1. C9H10BF4NO2 (P-1): r2SCAN+rVV10 shifted to the HSE06 gap onset of direct absorption at 1 per μm 3.73 eV, calculated onset above band gap 0.08 eV, onset of direct absorption at 10 per μm 3.73 eV, direct absorption at 589 nm 0.00 per μm, efficiency of an ideal solar cell 0.5 μm thick by direct absorption 0.5 %
2. CsKFe2Br8 (P-1): r2SCAN+U+rVV10 shifted to the HSE06 gap onset of direct absorption at 1 per μm 3.07 eV, calculated onset above band gap 0.03 eV, onset of direct absorption at 10 per μm 3.17 eV, direct absorption at 589 nm 0.00 per μm, efficiency of an ideal solar cell 0.5 μm thick by direct absorption 3.9 %
3. C9H11AlO2Se (P-1): r2SCAN+rVV10 shifted to the HSE06 gap onset of direct absorption at 1 per μm 4.90 eV, calculated onset above band gap 0.18 eV, onset of direct absorption at 10 per μm 5.10 eV, direct absorption at 589 nm 0.00 per μm, efficiency of an ideal solar cell 0.5 μm thick by direct absorption 0.0 %
4. SrNi2Ti2O7 (Fmm2): r2SCAN+U shifted to the HSE06 gap onset of direct absorption at 1 per μm 4.20 eV, calculated onset above band gap 0.32 eV, onset of direct absorption at 10 per μm 4.64 eV, direct absorption at 589 nm 0.00 per μm, efficiency of an ideal solar cell 0.5 μm thick by direct absorption 0.0 %